DFT results

PBE predicts that MgZnO$_{2}$(0 1 0) (#65) (3.9-Å-thick slab) (remark: doubtful: it includes the strain energy of another functional's geometry) has an E$_{surf}$ of 3.18 J m-2. PET-OMat-S (machine-learned potential) gives Ti(11$\bar{2}$0) (#191) (9.0-Å-thick slab) an E$_{surf}$ of 1.81 J m-2. As measured, Ti (phase not stated) has a mean surface energy of 1.7 J/m² (high temperature, printed temperature unit doubtful). rVV10 gives rock-salt TiN(1 1 0) (#225) (10.5-Å-thick slab) (remark: doubtful: it includes the strain energy of another functional's geometry) an E$_{surf}$ of 2.97 J m-2. PET-OMat-S (machine-learned potential) predicts that rutile VO$_{2}$(0 0 1) (4.3-Å-thick slab) has an E$_{surf}$ of 1.67 J m-2. SevenNet-l3i5 (machine-learned potential) gives PtPb(11$\bar{2}$0) (#194) (8.6-Å-thick slab) an E$_{surf}$ of 0.59 J m-2. MACE-MPA-0+D3(BJ) (machine-learned potential) gives SrCa$_{3}$O$_{4}$(0 1 0) (#12) (8.6-Å-thick slab) an E$_{surf}$ of 1.69 J m-2. PBEsol predicts that hcp Cd(0001) (16.9-Å-thick slab) has an E$_{surf}$ of 0.34 J m-2. Experimentally, Cd (phase not stated) has a mean surface energy of 0.67 J/m² (573 K). PBE predicts that Ga$_{2}$PSb(11$\bar{2}$0) (#160) (4.1-Å-thick slab) has an E$_{surf}$ of 0.35 J m-2. SevenNet-l3i5+D3(BJ) (machine-learned potential) predicts that a (1 1 0)-oriented surface of periclase (MgO) (4.5-Å-thick slab) has an E$_{surf}$ of 2.69 J m-2. Measurements on MgO (Fm-3m) find a mean surface energy of 1 J/m² (298 K, in vacuum or inert gas). PET-MAD-S 1.6 (machine-learned potential) predicts that cubic CdF$_{2}$(1 1 0) (7.5-Å-thick slab) has an E$_{surf}$ of 0.70 J m-2. LDA gives Li$_{2}$ZrF$_{6}$(10$\bar{1}$0) (#162) (17.2-Å-thick slab) (remark: doubtful: it includes the strain energy of another functional's geometry) an E$_{surf}$ of 0.54 J m-2. SevenNet-0 (machine-learned potential) predicts that HfZrO$_{4}$(0 1 0) (#11) (3.6-Å-thick slab) has an E$_{surf}$ of 0.85 J m-2. PET-MAD-S 1.6 (machine-learned potential) predicts that GaAl$_{5}$N$_{6}$(10$\bar{1}$0) (#157) (9.4-Å-thick slab) has an E$_{surf}$ of 2.46 J m-2. r2SCAN+rVV10 predicts that the (001) surface of LaMnSi2 (Cmcm) (4.0 Å film) (remark: doubtful: it includes the strain energy of another functional's geometry) has an E$_{surf}$ of 1.44 J m-2. PBE predicts that Cd$_{5}$SSe$_{4}$(1 0 0) (#44) (6.5-Å-thick slab) has an E$_{surf}$ of 0.31 J m-2. revPBE predicts that Ti$_{3}$CN$_{2}$(10$\bar{1}$0) (#164) (5.2-Å-thick slab) (remark: doubtful: it includes the strain energy of another functional's geometry) has an E$_{surf}$ of 3.01 J m-2. vdW-DF2 gives the (11-20) surface of InGaSbAs (R3m) (6.5 Å film) (remark: doubtful: it includes the strain energy of another functional's geometry) an E$_{surf}$ of 0.41 J m-2. r2SCAN gives the (101) surface of Zr2Rh (I4/mcm) (4.2 Å film) an E$_{surf}$ of 1.76 J m-2. LDA gives GeSiC(0 1 0) (#12) (6.9-Å-thick slab) (remark: doubtful: it includes the strain energy of another functional's geometry) an E$_{surf}$ of 1.45 J m-2. MACE-MPA-0 (machine-learned potential) predicts that the (001) surface of GaBi (P4/nmm) (14.1 Å film) has an E$_{surf}$ of 0.12 J m-2. PBE predicts that the (110) surface of rock-salt BaTe (Fm-3m) (14.7 Å film) has an E$_{surf}$ of 0.56 J m-2. PBEsol predicts that MgNi$_{2}$P(1 0 0) (#62) (9.6-Å-thick slab) has an E$_{surf}$ of 1.64 J m-2. PBEsol gives Hf$_{4}$CN$_{2}$(1 0 0) (#119) (9.0-Å-thick slab) an E$_{surf}$ of 1.76 J m-2. PET-OMAD-S (machine-learned potential) gives RuIn$_{3}$(0 0 1) (#136) (10.9-Å-thick slab) an E$_{surf}$ of 1.41 J m-2.